AgCuHgGeTe4 in I-4, Cd substituting for Hg, 1 in 5 / DFT-r2SCAN / calculated gap between filled and empty levels: 0.000 eV
Ni3Se4O10Cl2 in C2/m, #12, iron substituting for nickel (Fe_Ni) (site 1 of 2), x_Fe = 16.7% / r²SCAN+rVV10 (remark: not the ground state) / calculated gap between filled and empty levels: 0.725 eV
Ge2Si13C in Cm, Sn substituting for Si (site 13 of 13), 1 in 39 / DFT-r2SCAN / calculated gap between filled and empty levels: 0.017 eV
PbSn4Te5 in C2/m, Sb substituting for Sn (site 2 of 2), 1 in 12 / DFT-PBEsol / calculated gap between filled and empty levels: 0.000 eV
chalcopyrite zinc tin arsenide in I-42d, #122, nickel substituting for tin (Ni_Sn), substituted fraction x = 1/8 / DFT-HSE06 / calculated gap between filled and empty levels: 0.000 eV
InCu2ScO4 in C2/m, #12, titanium substituting for scandium (Ti_Sc), substituted fraction x = 1/4 / DFT-HSE06 / calculated gap between filled and empty levels: 1.511 eV / net spin moment of the cell: 1 μB / largest spin moment on one atom: 0.783 μB
K2RuF2Cl4 in C2/m, neutral Ru vacancy, 36-atom cell / DFT-HSE06 / calculated gap between filled and empty levels: 0.040 eV / net spin moment of the cell: 6 μB / largest spin moment on one atom: 1.822 μB
GaIn3Sb4 in Pmm2, #25, neutral antimony-site vacancy (V_Sb) (next to 1 Ga and 3 In), 32-atom supercell / MS-PBEl / calculated gap between filled and empty levels: 0.000 eV
CsNaPb2Br6 in R3, neutral Na interstitial, 30-atom cell / DD-PBE0 / calculated gap between filled and empty levels: 0.000 eV
BaMo6Te6 in P-6, neutral Te vacancy (site 1 of 2), 26-atom cell / DFT (LDA) / calculated gap between filled and empty levels: 0.083 eV
alpha-tellurium dioxide, sodium substituting for tellurium (Na_Te), x_Na = 12.5% / DFT-PBEsol / calculated gap between filled and empty levels: 0.000 eV
chalcopyrite zinc silicon phosphide in I-42d, #122, magnesium substituting for zinc (Mg_Zn), substituted fraction x = 1/8 / DFT-PBEsol / calculated gap between filled and empty levels: 1.160 eV